DFT results

[DFT (r2SCAN)] ordered KBr0.5I0.5 (P4/mmm, No. 123): bulk modulus = 14 GPa
[GFN1-xTB (tight binding)] Al1 B4 N5 (I-4m2, No. 119) (remark: doubtful): electron effective mass = 2.21 m_e
[MACE-MPA-0 (machine-learned potential)] VMoPtNi intermetallic (Pmmm, No. 47): formation energy = -0.29 eV/atom
[MGGAC] 3R-LaCuO2 (remark: doubtful): hole mass (harmonic mean over directions) = 3.906 m_e
[DFT (r2SCAN)] Sr4Sn3O10 (strontium tin oxide) (I4/mmm, No. 139), (100) in-plane biaxial strain of +0.8%: hole mass (harmonic mean over directions) = 1.283 m_e, energy relative to the unstrained cell = 1.562 meV/atom, mean in-plane stress, positive in tension = 2.489 GPa
[TASK] Ruddlesden-Popper barium orthostannate (I4/mmm, No. 139), at 3 GPa: hole mass (harmonic mean over directions) = 1.712 m_e, median energy of the optical transitions = 10.85 eV
[DFT (LDA)] Mn2CuGa intermetallic (P4/mmm, No. 123): magnetic moment = 1.06 μB/atom
[EAM (force field)] Fe2CoPd3Ni2 (R3m): volume = 12.8 Å³/atom
[MACE-MPA-0 (machine-learned potential)] Ca3Au2Cd2Sb4 (calcium gold cadmium antimonide) (P-3m1, No. 164): volume = 27.4 Å³/atom
[DFT (LDA)] CaIrIn2 intermetallic (Cmcm, No. 63) (remark: doubtful: it includes the strain energy of another functional's geometry): formation energy = -0.46 eV/atom
[hybrid DFT (HSE06)] Cd1 Se2 Sn3 Te2 (R3m, No. 160): calculated smallest direct gap = 0.357 eV
[DFT (r2SCAN)] C3 Ge5 Pb1 Si7 (R3m, No. 160), at 12 GPa: change in volume = -9.868 %
[DFT (LDA)] FeCo2Al3 intermetallic (I4/mmm, No. 139), I4/mmm ordered phase, 56% dissimilar pairs: volume = 11.0 Å³/atom
[DFT (r2SCAN)] MnW5 intermetallic (Cmmm, No. 65), ferromagnetic (110) sheets with alternating magnetization: density of states within about 0.4 eV of the Fermi level = 0.664 states/eV per atom, largest spin moment on one atom = 2.587 μB
[TASK] Cs2AgSbF6 (Fm-3m): onset of strong absorption (10 per μm) = 4.383 eV, reflectance at 589 nm = 5.536 %, refractive index at 589 nm = 1.615, extinction coefficient at 589 nm = 0.000, refractive index at 193 nm = 1.102, extinction coefficient at 193 nm = 0.417
[WC] Y3ScO6 (yttrium scandium oxide) (R3, No. 146): calculated band gap = 4.57 eV
[PET-OMat-S (machine-learned potential)] Cr2PdCu intermetallic (P4/mmm, No. 123): volume = 12.6 Å³/atom
[DFT-PBEsol] KLu2NbO6 (potassium lutetium niobium oxide) (P21/c, No. 14): formation energy = -2.95 eV/atom
[DFT (r2SCAN)] Co3 O8 P1 (R-3m, No. 166), at 20 GPa: calculated band gap = 0.00 eV
[DFT (r2SCAN)] Ge5 S2 Se2 Te1 (R3m, No. 160): electron effective mass = 0.27 m_e
[r2SCAN+rVV10] Sc2CoCGe (C2/m) (remark: doubtful: it includes the strain energy of another functional's geometry): formation energy = -0.51 eV/atom
[DFT (r2SCAN)] Al3 Cu3 Nb1 Ni3 Ti2 (Imm2, No. 44): lattice constant a = 4.190 Å, lattice constant b = 12.58 Å, lattice constant c = 5.963 Å, density = 6.723 g/cm³, mean distance to the nearest neighbour = 2.541 Å, shortest distance from Ti to its first shell of neighbours = 2.539 Å
[MACE-MPA-0 (machine-learned potential)] Lu3S4 (lutetium sulfide) (I-43d, No. 220) (remark: without LO-TO splitting): highest zone-center phonon = 285 cm-1
[DFT (r2SCAN)] Zr2IrCo intermetallic (R-3m, No. 166): density of states within about 0.4 eV of the Fermi level = 0.490 states/eV per atom, largest spin moment on one atom = 1.603 μB
[DFT-PBEsol] MnAu intermetallic (P4/mmm, No. 123), same cell size and shape as MnPd: density of states within about 0.4 eV of the Fermi level = 0.720 states/eV per atom, largest spin moment on one atom = 3.466 μB, orbital moment of the most magnetic element = 0.018 μB [measured: unstrained MnAu (CsCl type, tetragonally distorted at room temperature, P4/mmm): ordered moment 4.6 μB (for Mn, extrapolated to 0 K)]
[optB88-vdW] Hf2TiN (Cmmm): density of states within about 0.2 eV of the Fermi level = 0.662 states/eV per atom, mean Fermi velocity = 3.048 10⁵ m/s
[PET-OMat-S (machine-learned potential)] ordered TiSi0.5Ge0.5 (C2/m, No. 12), +1% (100) biaxial strain, out-of-plane dimension fixed: energy relative to the unstrained cell = 2.460 meV/atom, mean in-plane stress, positive in tension = 2.440 GPa
[DFT-PBEsol] SrPtPb intermetallic (P213, No. 198), (001) in-plane biaxial strain of +1.5%: volume = 29.8 Å³/atom
[PET-OMAD-S (machine-learned potential)] B1 Ga4 In3 P8 (P3m1, No. 156): bulk modulus = 76 GPa
[SevenNet-l3i5 (machine-learned potential)] CsBi2NbSe6 (C2/m) (remark: doubtful: it relaxed to a cell whose proportions differ from the given one's by over 8%): volume = 35.8 Å³/atom
[N12] As1 C1 Nb3 (Cmcm, No. 63), same cell size and shape as V3CAs: calculated band gap = 0.00 eV
[DFT (r2SCAN)] SrSc2HfO6 (strontium scandium hafnium oxide) (P4/mmm, No. 123): lattice constant a = 3.935 Å, lattice constant c = 8.129 Å, density = 5.965 g/cm³, mean distance to the nearest neighbour = 2.129 Å